* Li2MgO7Ta2 [I4/mmm]: DFT (PBEsol) (remark: doubtful) directional harmonic mean hole mass ⟨1/mh*⟩⁻¹ 1.834 m_0
* SrLaGaO4 (strontium lanthanum gallate) [I4mm], +0.5% biaxial strain in the (110) plane: DFT (PBEsol) directional harmonic mean hole mass ⟨1/mh*⟩⁻¹ 2.304 m_0, strain energy 0.490 meV/atom, average in-plane stress (tensile positive) 1.384 GPa
* SrFe2HfO6 [R3], +2% biaxial strain in the (0001) plane: DFT (r2SCAN) (remark: doubtful) directional harmonic mean hole mass ⟨1/mh*⟩⁻¹ 3.036 m_0
* CaSe4Y2 [Fd-3m]: revPBE directional harmonic mean hole mass ⟨1/mh*⟩⁻¹ 0.729 m_0
* KLaSn2O6 [P4/mmm]: DFT (PBE) (remark: doubtful) directional harmonic mean hole mass ⟨1/mh*⟩⁻¹ 2.006 m_0
* BaCa2O9Ti3 [Cmmm]: DFT (PBEsol) directional harmonic mean hole mass ⟨1/mh*⟩⁻¹ 1.121 m_0
* ordered GaSe0.25S0.75 [P3m1]: PBE+D3(BJ) directional harmonic mean hole mass ⟨1/mh*⟩⁻¹ 0.349 m_0
* I4MnPb [R-3m]: PBE+D3(BJ) directional harmonic mean hole mass ⟨1/mh*⟩⁻¹ 1.034 m_0, VRH shear modulus G 8.38 GPa, Hill-averaged Young's modulus 21.45 GPa, elastic stiffness c11 34.00 GPa, elastic stiffness c12 13.35 GPa, elastic stiffness c13 8.18 GPa